Computed values

Calculations on Y2ZrO4F2 (P-3m1) with HSE06 hybrid DFT yield a calculated E_g of 5.8 eV.